DFT results

compound; symmetry; case; theory; remark; result
P42/nmc tetragonal HfO2, Sr on 6.25% of cation sites, compensating O vacancies on 3.12% of O sites; -; polar-phase (111) in-plane lattice, ε_∥ = -2%, this phase in its lowest-energy epitaxial orientation, single quasirandom Hf30Sr2O62 supercell; r²SCAN; "the same calculation in r2SCAN+rVV10 missed its lab check; the tetragonal cell is distorted, and is tetragonal only on average"; "ε_r^S (static, mean) 27.2; static permittivity normal to the film at fixed strain, with its fourfold axis at about 55° to the film's normal 27.6; smallest eigenvalue of the static ε_r tensor at zero strain change 24.8; intermediate principal clamped static permittivity ε^S 28.2; largest principal static relative permittivity ε^S 28.5"
clean (111) facet of Cu; -; "reaction OctSH → C8H17S* + H* (by S-H scission; OctSH = 1-octanethiol), 1.48 nm² slab cell, gas phase at 10 Pa"; transition-state theory on r2SCAN+rVV10; this method missed its lab check on sticking probabilities; "Arrhenius activation energy at 250 °C, relative to the adsorbed state 0.39 eV; lg(A/s⁻¹) for the forward reaction of the adsorbed reactant, T = 250 °C 13.4; log10(k/s⁻¹) from the adsorbed state at 250 °C 9.7; lg(k_rev/s⁻¹), T = 250 °C 2.4; log10 of the reactive sticking coefficient at 250 °C 0.0"
wurtzite-structure GaN containing 16.7 at.% zinc and 16.7 at.% zirconium relative to total cations; -; film orientation (0001), -2% biaxial strain, Ga32Zn8Zr8N48 simulation cell, one quasi-random structure; r2SCAN+rVV10; -; "mass density ρ 6.112 g/cm^3; effective IR-active phonon frequency for E ⊥ c 533 1/cm; effective polar phonon frequency (∥ c) 467 1/cm"
wurtzite-structure GaN containing 16.7 at.% zinc and 16.7 at.% titanium relative to total cations; -; film orientation (0001), -2% biaxial strain, Ga32Zn8Ti8N48 simulation cell, one quasi-random structure; r2SCAN+rVV10; not checked against measurements; longitudinal sound velocity v_33^D 7.94 km s⁻¹
noncentrosymmetric orthorhombic Pca2₁ polymorph of HfO2; -; no applied stress or strain; PBEsol; -; "lattice constant a 5.228 Å; lattice parameter b 5.018 Å; lattice constant c 5.042 Å"
H_i in amorphous In2O3; -; charge state -1, H–In bond lengths 2.05, 2.08 and 2.44 Å, nearest H–O distance 2.56 Å; r²SCAN; "a learned potential made the glass; this method's wavenumbers just missed their lab check"; "highest harmonic vibrational frequency of H 1090 1/cm; QTAIM charge of H -0.53 e"
amorphous HfSiO4; -; reaction Hf-O + H2O → Hf-OH + H-O of one molecule with one Hf-O bond, at one 2.1 Å bond picked for a low transition state, with the attacked Hf bonded to 5 O, and the leaving O to 3 Hf at angles of 97° and 108° to the bond; rev-vdW-DF2 on r2SCAN+rVV10 geometries; "not checked against measurements; a learned potential made the glass; the search is unsure in glasses with a metal"; reactant complex energy with respect to the isolated molecule and the empty glass -1.08 eV
beta-Ga2O3; C2/m; Ba on Ga's site, on the 4i site with 4 O neighbours at a mean 1.85 Å; r²SCAN; this charge state isn't settled; "shortest Ba–O bond length, q = +3 2.47 Å; off-center distance of the Ba dopant, charge state +3 1.20 Å"
rhombohedral YOF; R-3m; Ru on Y's site; DD-RSH-CAM; "less sure for a partly filled d or f shell; the host's gap may be too wide"; "acceptor ionization energy (0/1-) 4.73 eV; (0/1-) charge transition level below the CBM 3.79 eV; (1-/2-) charge transition level above the VBM 5.92 eV; (1-/2-) charge transition level below the CBM 2.60 eV; (2-/3-) charge transition level above the VBM 6.88 eV; (2-/3-) charge transition level below the CBM 1.64 eV"
monoclinic zirconium dioxide; P2_1/c; Zr-vacancy-assisted migration of Zr-site Ge, path: the lowest for long-range travel along one line, charge -4; r²SCAN; "a rival form or path lies close; not checked against measurements"; "lowest principal value of the migration dipole tensor, P_saddle − ⟨P_ground⟩ with the ground state averaged over its orientations (positive when it dilates the lattice) -14.3 eV; second-largest eigenvalue of the migration dipole tensor P_sad − ⟨P_gs⟩, ground state averaged over its orientations, positive sign for dilation -10.0 eV; largest eigenvalue of ΔP_ij = P_ij(saddle) − ⟨P_ij(ground state)⟩ averaged over orientations (positive for lattice expansion) 8.9 eV"
gas-phase reaction [Mo(OH)5]2 → 2 Mo(OH)5; -; -; PBE0-D3(BJ); "not checked against measurements; a ground state's spin is unsure"; "dissociation enthalpy at 298 K 64.4 kJ/mol; entropy of reaction at 298 K and 1 bar 219 J/(mol K)"
gas-phase dissociative electron attachment e⁻ + Si(O)MeCl → SiMeCl⁻ + O; -; -; r2SCAN-D4//ωB97X-D3(BJ); not checked against measurements; 0 K thermochemical threshold energy 5.28 eV
splitting of MoCl(CO)2⁺ in vacuum into neutral MoCl(CO) and the CO cation; -; -; ωB97M-V//ωB97X-D3(BJ); "not checked against measurements; a ground state's spin is unsure"; 0 K dissociation energy 7.58 eV
zinc-blende Si0.5Ge0.5; -; F in an interstitial position complexed with the Ge vacancy, chemically ordered alloy, total spin moment of 2 μ_B in the -1 charge state and 1 μ_B in the -2 charge state; HISS; the spin is unsure; "mass-weighted displacement ΔQ between charge states -1 and -2 3.39 amu^½ Å; peak atomic displacement for the -1/-2 charge-state pair 0.37 Å"
Ga-substituted BaTiO3 perovskite (2 Ga replacing Ti, 1 O vacancy, 8-f.u. cell); -; lowest-energy config. found, stress = 0, SG P4mm; HSE06 on r2SCAN+rVV10 geometries; not checked against measurements; calculated band gap E_g 3.7 eV
the aqueous oxidation of the Si-Si bond of Si(OH)3-SiH3 (a cluster model of silicon) by HO2⁻; -; 3 further explicit waters, etchant at 1 mol/L, multistep oxidation; DLPNO-CCSD(T)/CBS//B3LYP-D4 plus ωB97M-V/SMD solvation; this method missed its lab check; "Gibbs free energy of activation ΔG‡ at 25 °C for the greatest climb from the reactants or any previously reached minimum 27.8 kJ/mol; log10 of the Eyring rate constant per bond (s⁻¹) at 25 °C and 1 M etchant 7.9"
hexagonal tantalum nitride; P-6m2; WC-type phase, hydrostatically compressed to 4 GPa, then sheared along [1-100] on (0001), other stresses kept at their preload values, stress and strain measured from the preloaded state; PBEsol; -; "Cauchy shear stress at 1.4% shear strain 3.70 GPa; Cauchy shear stress at 3.5% shear strain 9.18 GPa; Cauchy shear stress at 7% shear strain 17.8 GPa; Cauchy shear stress at 10.5% shear strain 25.2 GPa; Cauchy shear stress at 12.2% shear strain 27.9 GPa; Cauchy shear stress at 14% shear strain 29.6 GPa"
methylated a-SiO2 slab modeling SiOCH, bearing 2.8 Si-CH3 groups and 1.4 OH groups per nm²; -; "tricarbonyl(trimethylenemethane)ruthenium adsorbed on a full inhibitor layer of (dimethylamino)dimethyl(3,3,3-trifluoropropyl)silane (bound by SiMe2(C2H4CF3)(NMe2) + H* → SiC5H10F3* + C2H7N; 0.7 per nm²), supercell area of 1.45 nm²"; transition-state theory on HSE06-D3(BJ)//r2SCAN+rVV10; "not checked against measurements; one patch of a glass that a learned potential made; the slab may have a lower form; with estimated vibrations"; "E_a(molecular desorption, 250 °C) in the Arrhenius rate law 0.52 eV; log10 of the molecular desorption rate constant in s⁻¹ at 150 °C 11.4; log10 of the molecular desorption rate constant in s⁻¹ at 250 °C 12.6"
otherwise H-covered Si(001) with a (2×1) reconstruction; -; "reaction PH2* + H* → PH* + H2(g) (elimination from an adsorbed fragment; the group's H leaves with the other site's H, and its P atom bonds to that site) at the two atoms of one dimer (Si-PH2 and Si-H), surface supercell of 2.36 nm²"; RPBE//r2SCAN+rVV10; "not checked against measurements; a spin crossing wasn't calculated"; "energy barrier 2.31 eV; reverse activation energy from the adsorbed products 1.27 eV"
first transition state in the aqueous oxidation of the Si-Ge bond of Si(OSiH3)3-GeH3 (a cluster model of SiGe under its native oxide) by H2O2; -; "3 further explicit waters, etchant at 1 mol/L, multistep oxidation; at this point: Si-O forms and 4 H transfers"; B3LYP-D4/C-PCM; -; "Si–Ge distance to the leaving group 2.406 Å; magnitude of the unstable-mode frequency 354 1/cm; length of the partially formed Si-O bond 1.788 Å; angle of the bond being formed to the leaving-group bond 86 deg"
the aqueous cleavage of the Si-N bond of Si(NHSiH3)2(OH)-NHSiH3 (a cluster model of silicon nitride) by H2F3⁻; -; 3 further explicit waters, etchant at 1 mol/L, associative path; ωB97M-V/SMD//B3LYP-D4; this method missed its lab check; "reactant complex (RC) electronic energy relative to infinitely separated reactants -43.9 kJ/mol; ΔE_elec of TS1 (Si-F formation) vs. separated reactants -37.8 kJ/mol; ΔE_elec of the intermediate (adduct) vs. separated reactants -72.6 kJ/mol; electronic energy change from the isolated reactants to transition state 2 (Si-N bond dissociation) -74.4 kJ/mol; relative electronic energy of the product complex (separated reactants set to zero) -133.7 kJ/mol"
uncovered (0001) face of ruthenium; -; N atom (bonded to N, and to 3 Ru of the surface) of intact adsorbed N2O, 0.99 nm⁻² coverage; PBEsol ΔSCF on r2SCAN+rVV10 geometries; at best metastable, as a reacted form is lower; N 1s XPS peak position on a Fermi-referenced binding-energy scale calibrated with one measured line 398.43 eV
SiC; F-43m; In on Si's site at the antiphase boundary on (110), after sliding sideways from the ideal structure, charge -1; PBEsol on r2SCAN geometries; "not checked against measurements; the reference site may not be converged"; "segregation energy at the site closest to the fault plane (negative = bound) 0.201 eV; minimum segregation energy among sites near the fault, negative if attractive -0.232 eV"
gas-phase reaction TaH(OEt)4 → Ta(OEt)3 + EtOH; -; -; ωB97M-V//PBE0-D3(BJ); "not checked against measurements; the saddle lies below the separated products"; "Δ‡H at 298 K (one step) 233.3 kJ/mol; single-step barrier height in Gibbs free energy at 298 K and 1 bar 232 kJ/mol; single-step barrier height in Gibbs free energy at 500 K and 1 bar 231 kJ/mol; single-step barrier height in Gibbs free energy at 700 K and 1 bar 231 kJ/mol"
oxygen interstitial (O_i) in amorphous In-Ga oxide with In:Ga = 2:1; -; relative to (1/2)O2 with E_F at the CB minimum, site whose relaxed q = 0 state is a peroxy group, bonds in Å: first O to Ga 1.90 and In 2.28, second O to Ga 1.89 and In 2.48; DD-PBE0; "a learned potential made the glass; not checked against measurements, and a related check on crystals missed; a single hole may be bound too weakly; one site in one model; a lower form of another sort isn't counted"; formation energy of the defect in the -1 charge state 0.23 eV
C6H6-covered Ru/Si-terminated RuSi(110) in the CsCl structure; -; A = 1.7 nm²; rev-vdW-DF2; not checked against measurements; "mean adsorption energy per adsorbate at 0.6 per nm² (negative values mean binding) -0.74 eV; mean adsorption energy per adsorbate at 1.2 per nm² (negative values mean binding) -0.66 eV"
F⁺ fragment ion production via e⁻ + BHF2 → BHF + F⁺ + 2e⁻ in the gas phase; -; -; r2SCAN-D4//ωB97X-D3(BJ); not checked against measurements; 0 K thermochemical threshold energy 24.77 eV
one N-for-Si substitution 0.4 Å deep in ZrSi2(021) with Si termination; -; axes c < a < b, N relaxes off the site; BEEF-vdW on rescaled rev-vdW-DF2 geometries; the same calculation in rev-vdW-DF2 missed its lab check on pure metals; "formation energy of substitutional N at the Si site relative to NH3(g) − 3/2 H2(g) and Si(s) 0.53 eV; ΔE_seg (this site minus the equivalent site at 5.3 Å depth) -2.50 eV"
perovskite-structured BaTiO3; -; (111) film clamped to the lattice of SrRuO3, space group R3m, pseudocubic axes a ≤ b ≤ c; LDA; not checked against measurements; "mean Ti polar displacement ⟨u_a⟩ 0.047 Å; site-averaged Ti polar displacement δ_b 0.049 Å; c component of the average Ti polar displacement 0.049 Å"
adsorbed BCl + adsorbed H → adsorbed HCl + adsorbed B over Rh(111); -; -; r2SCAN+rVV10//rev-vdW-DF2; "not checked against measurements; the slab's lower magnetic state isn't used"; ΔE_rxn (species adsorbed separately) 1.77 eV
gas-phase reaction Cr(CO)5 → Cr(CO)4 + CO; -; -; a collision-limit estimate on CCSD(T)//PBE0-D3(BJ); not checked against measurements; "log10 of an upper bound on the high-pressure rate constant in s⁻¹ at 200 °C 0.4; log10 of an upper bound on the high-pressure rate constant in s⁻¹ at 300 °C 3.6; log10 of an upper bound on the high-pressure rate constant in s⁻¹ at 400 °C 5.7"
wet-etch reaction in which liquid water breaks the Ge-Ge bond of germanium modeled as a Ge(GeH3)(OH)2-GeH3 cluster; -; 3 additional explicit water molecules, pure water, associative mechanism; ωB97M-V/C-PCM//B3LYP-D4; this method missed its lab check; "free energy of the pre-reaction complex with respect to the isolated reactants at 25 °C 6.4 kJ/mol; G_rel of the 1st intermediate (adduct, T = 25 °C, referenced to separated reactants) 106.5 kJ/mol; free energy of the Ge–Ge cleavage transition state TS2 at 25 °C relative to the reactants at infinite separation 136.3 kJ/mol; relative Gibbs energy ΔG of INT2 (bond cleaved, incoming group bound to the central atom, 25 °C, separated reactants as zero) 140.0 kJ/mol; relative Gibbs energy of the post-reaction complex (25 °C, separated reactants as zero) 11.1 kJ/mol"